DFT results

Q: What does PBEsol on HSE06 geometries give for Ag on Zn's site next to N on O's site in wurtzite ZnO (space group P63mc) (charge +1, spin 1/2, about Cs symmetry, nucleus: O with 4 Zn at 1.95 to 1.99 Å, 4.78 Å from the atom with the most spin, mean of 2 alike) (remark: this charge is never the stable one; the ground state is unsure)?
A: The ¹⁷O isotropic hyperfine coupling constant is 1.76 MHz, the axial component of the ¹⁷O hyperfine tensor, (A∥ − A_iso)/2 is 0.78 MHz, the oxygen-17 quadrupole coupling constant (QCC) is -0.81 MHz and the spin density integrated over the atom's Voronoi cell is -0.005 electrons.

Task: estimate the DFT (r2SCAN) result for antimony at the coincidence-lattice interface of molybdenum (110) with the titanium-terminated (111) face of TiN (preferred site, area per solute 0.98 nm², surface cell ratio 14:13, relative rotation 0.8°, residual TiN strain 0.2% / -2.7%) (remark: an idealized interface, with no sites tried inside the TiN).
Answer: d_min(Sb-Ti) at the Sb solute 2.75 Å, d_min(Sb-Mo) at the Sb solute 2.78 Å, d_min(Sb-N) at the Sb solute 3.74 Å, Bader charge of solute Sb -0.87 e and Voronoi cell volume of the Sb solute 17.1 Å3

Q: What does r2SCAN+rVV10//rev-vdW-DF2 give for the surface reaction Hf(NH₃)Br₂(ads) → Hf(HBr)(NH₂)Br(ads) on HfN(100) with Hf/N termination (remark: this method puts whole depositions too far uphill)?
A: The energy of reaction with all species adsorbed separately is 1.60 eV.

Task: estimate the r2SCAN+rVV10 result for a neutral B atom on Al's site in unpassivated clean AlN(101̄0) surface (lateral cell area of 1.23 nm²) (remark: this method missed its lab check).
Answer: ΔE_seg(L6→L1, the top layer), negative for favourable segregation -2.25 eV, segregation energy from the sixth atomic layer to the second atomic layer, negative if favourable -0.51 eV, E(layer 3) − E(layer 6) -0.11 eV and ΔE(6→4), negative when favorable -0.11 eV